| Crystal | Symmetry | Functional | Remark | Total energy with respect to the R-3m structure [meV atom⁻¹] |
|---|---|---|---|---|
| BSe | P-3m1 | r²SCAN+rVV10 | - | 3.12 |
| CdMgO2 | R3m | DFT (LDA) | doubtful: it includes the strain energy of another functional's geometry | 104.1 |